Task: estimate the PBEsol result for neutral Li at an interstitial site (Li<sub>i</sub>) in GaScO<sub>3</sub> (space group R3c, rhombohedral) (40 atoms per supercell, pure elements as reference).
Answer: energy of formation 1.22 eV

Q: What does revPBE give for a neutral K-on-Bi antisite in KBi2 (space group Fd-3m) (24-atom cell, Bi-rich) (remark: doubtful: the k-mesh, or the interpolation on it, may be too coarse)?
A: The energy of formation is 1.17 eV.

Q: What does PBE give for a neutral P vacancy in zinc-blende InP (space group F-43m) (32-atom cell, In-rich)?
A: The energy of formation is 2.18 eV.

Task: estimate the PET-OMAD-S (machine-learned potential) result for a neutral Si vacancy (site 2 of 3) in W3MoSi8 (space group Immm) (36-atom cell, from the pure elements).
Answer: energy of formation 2.16 eV

Task: estimate the PBEsol result for a neutral As-on-Sb antisite in Al3As2Sb (space group I-4m2) (30-atom cell, from the pure elements).
Answer: energy of formation -0.75 eV

Task: estimate the SevenNet-l3i5 (machine-learned potential) result for neutral H at an interstitial site (H<sub>i</sub>) in Cd<sub>2</sub>CaSb<sub>2</sub> (space group P-3m1, trigonal) (30 atoms per supercell, pure elements as reference).
Answer: energy of formation 0.31 eV

Task: estimate the r2SCAN result for a neutral native O interstitial (O<sub>i</sub>) in Hf<sub>2</sub>CO (space group R-3m, rhombohedral) (28 atoms per supercell, pure elements as reference) (remark: doubtful).
Answer: energy of formation -3.83 eV

Task: estimate the rev-vdW-DF2 result for the neutral S vacancy (VS) (next to 3 Hf) in NbHfS<sub>4</sub> (space group P-3m1, trigonal) (24 atoms per supercell, pure elements as reference).
Answer: energy of formation 4.17 eV

Task: estimate the PET-MAD-S 1.6 (machine-learned potential) result for a neutral Al vacancy (site 5 of 5) in WMoAl10 (space group P312) (36-atom cell, from the pure elements).
Answer: energy of formation 1.78 eV

Task: estimate the PET-OMat-S (machine-learned potential) result for the neutral Se vacancy (VSe) in a sheet of WSe<sub>2</sub> (supercell size: 36 atoms, chemical potential limit: W-rich).
Answer: energy of formation 2.08 eV

Q: What does PBE+D4 give for the neutral S vacancy (VS) (next to 4 Cd) in ordered Mg<sub>0.25</sub>Cd<sub>0.75</sub>S (space group Amm2, orthorhombic) (32 atoms per supercell, pure elements as reference) (remark: doubtful: it includes the strain energy of another functional's geometry)?
A: The energy of formation is 2.92 eV.

Q: What does SevenNet-0 (machine-learned potential) give for the neutral F vacancy (VF) in K<sub>3</sub>CO<sub>3</sub>F (space group R-3c, rhombohedral) (32 atoms per supercell, pure elements as reference)?
A: The energy of formation is 5.10 eV.